We ran DFT (LDA) on a (110) slab of intermetallic HfAuCuZn (F4̄3m) (4.5 Å thick film) and found that its computed bandgap is 0.00 eV.
When In₄PAsSb₂ (P3m1) is calculated with DFT-PBEsol, the computed bandgap is 0.00 eV.
We ran HSEsol on a (112̄0) slab of intermetallic Ag₆InAl (R3̄) (3.8 Å thick film) and found that its computed bandgap is 0.00 eV.
When a (100) slab of BiSO (I4/mmm) (7.8 Å thick film) is calculated with DFT-HSE06, the computed bandgap is 1.66 eV.